Calculated properties

formula & case & functional & remark & result \\
\hline
the gas-phase ion-pair formation e⁻ + RuCpEt(CO) → RuCp(CO)⁺ + C2H5⁻ + e⁻ & - & B2GP-PLYP-D3(BJ)//ωB97X-D3(BJ) & not checked against measurements & thermochemical threshold E$_{th}$(0 K) 9.89 eV \\
bare α-Al2O3(0001) & C atom (in C4H10Ga; bonded to 2 H, C and Ga, and to Al of the surface) of reacted GaEt3 (split into C4H10Ga (on Al and O) and C2H5 (on Al)), coverage 0.73 per nm² & HSE06 ΔSCF on r²SCAN+rVV10 geometries & its lab check passed, but had no case like this; other products may be lower & C 1s binding energy (referenced to the vacuum level of the adsorbate-free surface, calibrated to one measured line) 289.58 eV \\
Si–C cleavage reaction of Si(OH)$_2$F-CH$_2$SiH$_3$ (a cluster modeling SiC or SiCO) with HF in water & 3 more waters included explicitly, 1 mol dm⁻³ etchant, proceeds directly with no adduct & ωB97M-V/C-PCM//B3LYP-D4 & this method missed its lab check; the change with temperature is unreliable & per-bond log10 TST rate (rate in s⁻¹) for 1 M etchant at T = 80 °C -12.7 \\
β-ZrF4(-111) & reaction Zr* + 4 F* + 2 HCOOH(g) → Zr vacancy + ZrF2(HCOO)2(g) + 2 HF(g) at a top Zr atom (originally bonded to 6 F), 1.80 nm² cell & rev-vdW-DF2//r²SCAN+rVV10 & r2SCAN+rVV10 missed its lab check on which materials etch & net reaction energy per atom removed 2.55 eV \\